Calculated properties

crystal, symmetry, case, method, remark, result
Si-N cleavage reaction in the SiN_x wet etch by aqueous HF (model cluster Si(NH₂)₂F-NHSiH₃), -, "1 further explicit water, etchant at 1 mol/L, associative path", ωB97M-V/C-PCM//B3LYP-D4, "this method missed its lab check; probably overstates the barrier, as another protonated group would leave first; ωB97M-V's Si-N barriers are far below those from measured etch rates", "Gibbs energy barrier at 25 °C (largest rise from the reactants or any minimum reached first) 84.0 kJ/mol; log10 of the Eyring rate per bond in s⁻¹ (25 °C, 1 mol/L of etchant) -1.9"
fluorine-functionalized amorphous SiO₂ at a coverage of 4.1 F/nm², -, "reaction F* + aniline → NHPh* + HF, 1.45 nm² cell, gas at 10 Pa", transition-state theory on optB88-vdW//r2SCAN+rVV10, not checked against measurements; one patch of a glass that a learned potential made; the slab has a lower form, Arrhenius activation energy of desorption of the gaseous product (250 °C) 0.28 eV; log10 of the rate constant of desorption of the gaseous product in s⁻¹ (250 °C) 12.3
m-hafnium dioxide, -, "Moᵢ defect, charge -1, spin 1/2, about C1 symmetry, nucleus: O with 3 Hf at 2.12 to 2.17 Å and 1 Mo at 2.14 Å, 2.14 Å from the atom with the most spin", hybrid DFT (HSE06), -, isotropic ¹⁷O hyperfine coupling a -0.80 MHz; axial ¹⁷O hyperfine coupling b (A∥ = a + 2b) -5.05 MHz; quadrupole coupling eQVzz/h of ¹⁷O 2.27 MHz; field-gradient asymmetry η 0.87; net spin on the atom (in its Voronoi cell) 0.041 electrons; net p spin on the atom (in its PAW sphere) 0.015 electrons
pair of neutral Cs and Re atoms in vacuum, -, "lowest electronic state found, head-on collision, by centre-of-mass energy", scalar-relativistic LDA, "not checked against measurements; lacks spin-orbit coupling, which matters here", distance of closest approach (at 1 eV) 2.153 Å; distance of closest approach (at 3 eV) 1.994 Å; distance of closest approach (at 10 eV) 1.783 Å; distance of closest approach (at 30 eV) 1.552 Å; distance of closest approach (at 100 eV) 1.270 Å
a free-standing (111) film of 5 cation layers cut from polar orthorhombic (Pca21) Hf0.5Zr0.5O2, -, "polar axis c, Hf and Zr in alternate planes, with 1 HF taken up on each face per 45 Å² cell", one-shot HSE06 on r2SCAN+rVV10 orbitals and geometries, not checked against measurements, energy of the crystal that it was cut from relative to the bulk monoclinic (P21/c) phase 66.1 meV per cation
LuB₂C, Pbam, "r2SCAN structure, axes c < a < b", LAK + Boltzmann transport with a constant mean free path, the same calculation in r2SCAN missed its lab check; so anisotropic that a polycrystal's value can lie far from the mean, ordinary weak-field Hall coefficient at 295 K (negative if electron-like) (field along a) -1.47 ×10⁻¹⁰ m³/C; ordinary weak-field Hall coefficient at 295 K (negative if electron-like) (field along b) -0.267 ×10⁻¹⁰ m³/C; ordinary weak-field Hall coefficient at 295 K (negative if electron-like) (field along c) 0.521 ×10⁻¹⁰ m³/C; ordinary weak-field Hall coefficient at 295 K (negative if electron-like) (averaged over directions) -0.406 ×10⁻¹⁰ m³/C
dissociation of adsorbed MoO₂Br₂ into adsorbed MoOBr₂ and O on C₂H₅-precovered Mo(110) (3.6 C₂H₅ per nm²), -, 1.12 nm² cell, rev-vdW-DF2, "the layer rearranges into a higher form than its reference, and a lower one may exist", Mo-O distance in the transition state (breaking bond) 2.72 Å; magnitude of the transition state's imaginary frequency (rigid slab) 63 cm-1; net Bader charge on the adsorbate in the transition state -2.23 e
wurtzite-structure AlN containing 16.7 at.% magnesium and 16.7 at.% germanium relative to total cations, -, "stress-free, one quasi-random Al32Mg8Ge8N48 cell", DFT (LDA), the same calculation in r2SCAN+rVV10 missed its lab check, electromechanical coupling kt² 6.8 %